Mg2MnAsO6 [P1], at 300 K by r²SCAN+U -> cubic anharmonic force as a percentage of the harmonic force at classical thermal displacements 13, four-phonon share of heat-carrying phonon scattering in per cent 3, coherences' conductivity κC as a percentage of total lattice thermal conductivity 3
B6 Ca1 O18 Sn1 Sr6 [R-3, #148] by r2SCAN -> rms thermal displacement of Sr atoms parallel to c at 298 K 0.086 Å, root-mean-square displacement of strontium perpendicular to the c axis at 298 K 0.091 Å, rms thermal displacement of Ca atoms parallel to c at 298 K 0.078 Å, root-mean-square displacement of calcium perpendicular to the c axis at 298 K 0.084 Å, rms thermal displacement of Sn atoms parallel to c at 298 K 0.062 Å, root-mean-square displacement of tin perpendicular to the c axis at 298 K 0.067 Å
YScS3 [Pnma] by r2SCAN -> energy above the hull (EAH) 11 meV/atom, cohesive energy Ec 5.70 eV per atom, calculated density 3.59 g/cc; vs experiment: YScS3 (orthorhombic, Pna21): density 3.63 g/cm³ (single crystal, X-ray density)
Cu2Ga2TeS3 [C2], electrons by r²SCAN+SOC -> Seebeck coefficient S at T = 600 K and doping concentration 1e+18 cm⁻³ -352 μV/K, Seebeck coefficient S at T = 600 K and doping concentration 1e+19 cm⁻³ -170 μV/K, Seebeck coefficient S at T = 600 K and doping concentration 1e+20 cm⁻³ -61 μV/K
Ga1 In1 Se3 Te1 Zn1 [P1, #1], at T = 600 K by r²SCAN+rVV10 -> upper cut-off frequency enclosing 50% of the integrated spectral thermal conductivity κ(ω) 33 cm^-1, upper cut-off frequency enclosing 90% of the integrated spectral thermal conductivity κ(ω) 61 cm^-1
C14 ZrAl2 [P63/mmc, #194] by r2SCAN -> phonon energy at which the cumulative resistivity at 77 K reaches 50% of its total 21 meV
O3-type NaCrS2, at T = 300 K by r2SCAN -> upper cut-off frequency enclosing 50% of the integrated spectral thermal conductivity κ(ω) 113 cm^-1, upper cut-off frequency enclosing 90% of the integrated spectral thermal conductivity κ(ω) 229 cm^-1
K1 Li1 Te1 [P4/nmm, #129], negative charge carriers (e⁻) by HSE06+SOC -> Seebeck coefficient S at T = 300 K and doping concentration 1e+18 cm⁻³ -319 μV/K, Seebeck coefficient S at T = 300 K and doping concentration 1e+19 cm⁻³ -139 μV/K, Seebeck coefficient S at T = 300 K and doping concentration 1e+20 cm⁻³ -40 μV/K
Ca2Pd2In [C2/c] by r2SCAN -> single-axis rms displacement u_rms (Ca, 0 K) 0.055 Å, single-axis rms displacement u_rms (Pd, 0 K) 0.042 Å, single-axis rms displacement u_rms (In, 0 K) 0.040 Å
BaDy2CoO5 [Immm] by r²SCAN+U (remark: has imaginary modes) -> most negative vibrational frequency of the lattice -48 cm^-1, maximum phonon frequency 823 cm^-1, highest zone-center longitudinal optical phonon frequency 823 cm^-1
hexagonal TbInO3 [P63cm, #185] by r2SCAN -> electron polaron coupling constant α 1.50, electron-polaron binding energy Eb 98 meV, electron polaron mass 0.51 mₑ, effective LO phonon energy ħω_LO 64 meV
Au1 S6 Y3 [P-1, #2], at T = 300 K by r2SCAN -> upper cut-off frequency enclosing 50% of the integrated spectral thermal conductivity κ(ω) 41 cm^-1, upper cut-off frequency enclosing 90% of the integrated spectral thermal conductivity κ(ω) 115 cm^-1